Computed values

Q: What does r2SCAN+rVV10 give for an orthorhombic (Pca2_1) Hf₀.₅Zr₀.₅O₂(001) ferroelectric capacitor with Mo(110) electrodes at zero bias (8 cation planes thick, ordered alloy, bcc Mo strained to fit the film, abrupt single-domain model, polarization counted from cubic fluorite, with Nb in place of all the outermost cations and 1/2 O added for each outermost cation at its top interface, polarized toward the top interface, planes counted from the interface that the polarization points away from) (remark: not checked against measurements)?
A: The local cation–anion polar displacement normal to the interface at cation plane 2 is 0.28 Å, the local cation–anion polar displacement normal to the interface at cation plane 3 is 0.29 Å, the local cation–anion polar displacement normal to the interface at cation plane 4 is 0.29 Å, the local cation–anion polar displacement normal to the interface at cation plane 5 is 0.30 Å, the local cation–anion polar displacement normal to the interface at cation plane 6 is 0.30 Å and the local cation–anion polar displacement normal to the interface at cation plane 7 is 0.31 Å.

Task: estimate the LAK on r2SCAN geometries result for an O atom (bonded to 2 In and 1 Ga; 3.77 Å from the defect) at an O vacancy holding one H (charge +1; as H on metal; the missing O was bonded to 2 Ga and 1 Zn; nearest metals Ga at 1.8 Å, Ga at 2.0 Å, Zn at 2.7 Å, Zn at 2.9 Å and Zn at 3.2 Å) in a-InGaZnO₄ obtained at a quenching rate of 3 K ps⁻¹ (remark: such values missed their lab check; a learned potential made the glass).
Answer: C_Q(¹⁷O) 5.41 MHz

Q: What does RPBE//r2SCAN+rVV10 give for a full inhibitor layer of pyridine (bound by pyridine → C5H4N* + ½ H2) on bare Cu(111) (1.48 nm² cell, 4.7 molecules per nm²) (remark: r2SCAN+rVV10 missed its lab check on layers' densities and losses; the full layer is unfavourable at 200 °C and 100 Pa)?
A: The average reaction energy per molecule is 1.25 eV and the reaction energy of re-inserting the least stable molecule into the layer is 1.74 eV.

Task: estimate the PBE0-D3(BJ)//ωB97X-D3(BJ) result for the gas-phase dissociative ionization e⁻ + WOCl4(PMe3) → WCl4(PMe3) + O⁺ + 2 e⁻ (remark: not checked against measurements).
Answer: Eth (thermochemical, 0 K) 19.18 eV